zinc-blende InAs (space group F-43m), K on In's site by r2SCAN+rVV10 with HSE06 band edges (remark: a further charge may be stable; this method missed its lab check) → only thermodynamically stable charge state 0.00 e
zinc-blende GaAs (space group F-43m), interstitial Ar by HSE06 hybrid DFT (remark: a lower state may be missing; this method missed its lab check) → only thermodynamically stable charge state 0.00 e
2H-molybdenum ditelluride (space group P6_3/mmc), Se(Te) by HSE06 hybrid DFT → only thermodynamically stable charge state 0.00 e
zinc-blende indium(III) phosphide, O(i) by DD-RSH-CAM (remark: a further charge may be stable; a lower state may be missing; this method missed its lab check) → only thermodynamically stable charge state 0.00 e
B3 aluminum arsenide, Sb(As) by r2SCAN with HSE06 band edges → only thermodynamically stable charge state 0.00 e
HfO2 (hafnia) (space group Pca2_1), Na(i) by HSE06 hybrid DFT (remark: the carriers may be the host's own; a lower state may be missing; a further charge may be stable; this method missed its lab check) → only thermodynamically stable charge state 1 e
monoclinic arsenic tritelluride, Al(As), 4i Wyckoff site, 6 Te neighbours, mean distance 2.88 Å by HSE06 hybrid DFT (remark: a further charge may be stable; this method missed its lab check) → only thermodynamically stable charge state 0.00 e
hexagonal molybdenum disilicide, Ni(i) by DD-RSH-CAM (remark: a lower state may be missing; this method missed its lab check) → only thermodynamically stable charge state 0.00 e
zinc-blende aluminium phosphide, B(Al) by HSE06 hybrid DFT → only thermodynamically stable charge state 0.00 e
zinc-blende BP (space group F-43m), In on B's site by r2SCAN with HSE06 band edges → only thermodynamically stable charge state 0.00 e
hexagonal cadmium sulphide, O(S) by HSE06 hybrid DFT → only thermodynamically stable charge state 0.00 e
cubic gallium(III) phosphide, Al(Ga) by DD-RSH-CAM → only thermodynamically stable charge state 0.00 e
alpha-stannous oxide, Pb(Sn) by r2SCAN+rVV10 with HSE06 band edges (remark: this method missed its lab check) → only thermodynamically stable charge state 0.00 e
cubic boron arsenide (space group F-43m), Ga(B) by r2SCAN with HSE06 band edges → only thermodynamically stable charge state 0.00 e
alpha-antimony(III) telluride, S(Te), substitutional on Wyckoff letter c (multiplicity 6), antimony coordination number 3, mean neighbour distance 3.00 Å by DD-RSH-CAM (remark: this method missed its lab check) → only thermodynamically stable charge state 0.00 e
ordered PbZr0.5Ti0.5O3 (space group R3m), Y(Pb), substitutional site 3a, coordination number 9 with O ligands, mean bond length at the site 2.77 Å by r2SCAN with HSE06 band edges (remark: a further charge may be stable; this method missed its lab check) → only thermodynamically stable charge state 1 e
cubic cerium dioxide, Sb(Ce) by r2SCAN with HSE06 band edges (remark: a further charge may be stable; this method missed its lab check) → only thermodynamically stable charge state 1 e
diamond cubic Si (space group Fd-3m), interstitial Pd by HSE06 hybrid DFT (remark: a lower state may be missing; a further charge may be stable; this method missed its lab check) → only thermodynamically stable charge state 0.00 e
bixbyite indium oxide, erbium substituting for indium, on the 24d site with 6 O neighbours at a mean 2.19 Å by r2SCAN with HSE06 band edges (remark: a further charge may be stable) → only thermodynamically stable charge state 0.00 e
ordered Ge0.25Si0.75 (space group P-4m2), Sn(Ge), chemically ordered alloy by HSE06 hybrid DFT (remark: this method missed its lab check) → only thermodynamically stable charge state 0.00 e
germanium-I, Ti(Ge) by r2SCAN with HSE06 band edges (remark: a further charge may be stable; this method missed its lab check) → only thermodynamically stable charge state 0.00 e
GeAsSe (space group Pnna), Na(i) by r2SCAN+rVV10 with HSE06 band edges (remark: the carriers may be the host's own; a lower state may be missing; a further charge may be stable) → only thermodynamically stable charge state 1 e
cubic gallium antimonide, B(Ga) by r2SCAN+rVV10 with HSE06 band edges → only thermodynamically stable charge state 0.00 e
3C-silicon carbide, Ge(Si) by DD-RSH-CAM → only thermodynamically stable charge state 0.00 e